Computed values

- the gas-phase reaction BMe2(nBu) → BHMe2 + C4H8, C4H8: 1-butene: transition-state theory on r²SCAN-D4//PBE0-D3(BJ) (remark: not checked against measurements; the saddle lies below the separated products) log10[k∞(200 °C)/s⁻¹] -2.6, log10[k∞(300 °C)/s⁻¹] 0.0, log10[k∞(400 °C)/s⁻¹] 1.9
- the gas-phase reaction SbH2(NEtMe) → SbH2(NHMe) + C2H4: transition-state theory on ωB97M(2)//PBE0-D3(BJ) (remark: not checked against measurements) log10[k∞(200 °C)/s⁻¹] -16.3, log10[k∞(300 °C)/s⁻¹] -11.1, log10[k∞(400 °C)/s⁻¹] -7.4
- gas-phase reaction Ta(NEt)(OiPr)3 → Ta(NEt)(OH)(OiPr)2 + propene: transition-state theory on CCSD(T)//PBE0-D3(BJ) (remark: not checked against measurements) log10[k∞(200 °C)/s⁻¹] -15.1, log10[k∞(300 °C)/s⁻¹] -10.0, log10[k∞(400 °C)/s⁻¹] -6.4
- gas-phase reaction Ge(OEt)4 → GeH(OEt)3 + MeCHO: transition-state theory on PBE0-D3(BJ) (remark: not checked against measurements) log10[k∞(200 °C)/s⁻¹] -14.3, log10[k∞(300 °C)/s⁻¹] -9.5, log10[k∞(400 °C)/s⁻¹] -6.0
- gas-phase reaction SeH(OtBu) → Se + tBuOH: transition-state theory on ωB97M(2)//PBE0-D3(BJ) (remark: not checked against measurements; the products need a change of spin) log10[k∞(200 °C)/s⁻¹] -5.2, log10[k∞(300 °C)/s⁻¹] -2.0, log10[k∞(400 °C)/s⁻¹] 0.3
- gas-phase reaction Sc(OMe)3 → ScH(OMe)2 + HCHO: transition-state theory on CCSD(T)//PBE0-D3(BJ) (remark: not checked against measurements; the saddle lies below the separated products) log10[k∞(200 °C)/s⁻¹] -11.9, log10[k∞(300 °C)/s⁻¹] -6.6, log10[k∞(400 °C)/s⁻¹] -3.0
- gas-phase reaction Si(iPr)(OMe)3 → SiH(OMe)3 + propene: transition-state theory on r²SCAN-D4//PBE0-D3(BJ) (remark: not checked against measurements) log10[k∞(200 °C)/s⁻¹] -23.8, log10[k∞(300 °C)/s⁻¹] -17.4, log10[k∞(400 °C)/s⁻¹] -12.9
- gas-phase reaction Si(nBu)Cl3 → SiHCl3 + C4H8, C4H8: 1-butene: transition-state theory on PBE0-D3(BJ) (remark: not checked against measurements) log10[k∞(200 °C)/s⁻¹] -21.1, log10[k∞(300 °C)/s⁻¹] -15.1, log10[k∞(400 °C)/s⁻¹] -10.8
- the gas-phase reaction Ti(tBu)(OMe)3 → TiH(OMe)3 + Me2C=CH2: transition-state theory on ωB97M-V//PBE0-D3(BJ) (remark: not checked against measurements) log10[k∞(200 °C)/s⁻¹] -4.4, log10[k∞(300 °C)/s⁻¹] -1.3, log10[k∞(400 °C)/s⁻¹] 0.9
- gas-phase reaction Ge(iBu)4 → GeH(iBu)3 + Me2C=CH2: transition-state theory on ωB97M-V//PBE0-D3(BJ) (remark: not checked against measurements) log10[k∞(200 °C)/s⁻¹] -25.4, log10[k∞(300 °C)/s⁻¹] -18.4, log10[k∞(400 °C)/s⁻¹] -13.6
- gas-phase reaction AlH2(iBu) → AlH + isobutane: transition-state theory on CCSD(T)//PBE0-D3(BJ) (remark: not checked against measurements) log10[k∞(200 °C)/s⁻¹] -18.9, log10[k∞(300 °C)/s⁻¹] -13.1, log10[k∞(400 °C)/s⁻¹] -9.1
- the gas-phase reaction As(OEt)3 → As(OH)(OEt)2 + C2H4: transition-state theory on CCSD(T)//PBE0-D3(BJ) (remark: not checked against measurements) log10[k∞(200 °C)/s⁻¹] -14.9, log10[k∞(300 °C)/s⁻¹] -10.0, log10[k∞(400 °C)/s⁻¹] -6.5
- gas-phase reaction Sb(OMe)3 → SbH(OMe)2 + HCHO: transition-state theory on ωB97M-V//PBE0-D3(BJ) (remark: not checked against measurements) log10[k∞(200 °C)/s⁻¹] -9.2, log10[k∞(300 °C)/s⁻¹] -5.3, log10[k∞(400 °C)/s⁻¹] -2.6
- gas-phase reaction As(OiPr)3 → AsH(OiPr)2 + Me2CO: transition-state theory on ωB97M-V//PBE0-D3(BJ) (remark: not checked against measurements) log10[k∞(200 °C)/s⁻¹] -10.1, log10[k∞(300 °C)/s⁻¹] -6.1, log10[k∞(400 °C)/s⁻¹] -3.2
- gas-phase reaction InH2(vinyl) → InH + C2H4: transition-state theory on CCSD(T)//PBE0-D3(BJ) (remark: not checked against measurements) log10[k∞(200 °C)/s⁻¹] -10.9, log10[k∞(300 °C)/s⁻¹] -6.6, log10[k∞(400 °C)/s⁻¹] -3.7
- gas-phase reaction BCl2(NMe2) → BHCl2 + MeN=CH2: transition-state theory on CCSD(T)//PBE0-D3(BJ) (remark: not checked against measurements) log10[k∞(200 °C)/s⁻¹] -17.2, log10[k∞(300 °C)/s⁻¹] -11.8, log10[k∞(400 °C)/s⁻¹] -8.1
- gas-phase reaction Si(OMe)3(OiPr) → SiH(OMe)3 + Me2CO: transition-state theory on r²SCAN-D4//PBE0-D3(BJ) (remark: not checked against measurements) log10[k∞(200 °C)/s⁻¹] -17.5, log10[k∞(300 °C)/s⁻¹] -12.2, log10[k∞(400 °C)/s⁻¹] -8.3
- the gas-phase reaction Sc(OiPr)3 → ScH(OiPr)2 + Me2CO: transition-state theory on ωB97M-V//PBE0-D3(BJ) (remark: not checked against measurements; the saddle lies below the separated products; a lower saddle may have been missed) log10[k∞(200 °C)/s⁻¹] -5.5, log10[k∞(300 °C)/s⁻¹] -1.2, log10[k∞(400 °C)/s⁻¹] 1.8
- the gas-phase reaction In(OtBu)3 → In(OH)(OtBu)2 + Me2C=CH2: transition-state theory on r²SCAN-D4//PBE0-D3(BJ) (remark: not checked against measurements) log10[k∞(200 °C)/s⁻¹] -10.1, log10[k∞(300 °C)/s⁻¹] -5.7, log10[k∞(400 °C)/s⁻¹] -2.7
- gas-phase reaction B(OMe)3 → BH(OMe)2 + HCHO: transition-state theory on CCSD(T)//PBE0-D3(BJ) (remark: not checked against measurements) log10[k∞(200 °C)/s⁻¹] -21.7, log10[k∞(300 °C)/s⁻¹] -15.5, log10[k∞(400 °C)/s⁻¹] -11.1
- gas-phase reaction SbH2Et → SbH + C2H6: transition-state theory on ωB97M(2)//PBE0-D3(BJ) (remark: not checked against measurements; the products need a change of spin) log10[k∞(200 °C)/s⁻¹] -6.6, log10[k∞(300 °C)/s⁻¹] -3.0, log10[k∞(400 °C)/s⁻¹] -0.5
- the gas-phase reaction ZrEt(NMe2)3 → ZrH(NMe2)3 + C2H4: transition-state theory on PBE0-D3(BJ) (remark: not checked against measurements) log10[k∞(200 °C)/s⁻¹] -2.9, log10[k∞(300 °C)/s⁻¹] -0.2, log10[k∞(400 °C)/s⁻¹] 1.8
- gas-phase reaction Ge(NHMe)4 → GeH(NHMe)3 + HN=CH2: transition-state theory on CCSD(T)//PBE0-D3(BJ) (remark: not checked against measurements) log10[k∞(200 °C)/s⁻¹] -22.0, log10[k∞(300 °C)/s⁻¹] -15.9, log10[k∞(400 °C)/s⁻¹] -11.6
- gas-phase reaction SiMe3(NHEt) → SiHMe3 + HN=CHMe: transition-state theory on ωB97M(2)//PBE0-D3(BJ) (remark: not checked against measurements) log10[k∞(200 °C)/s⁻¹] -24.3, log10[k∞(300 °C)/s⁻¹] -17.9, log10[k∞(400 °C)/s⁻¹] -13.3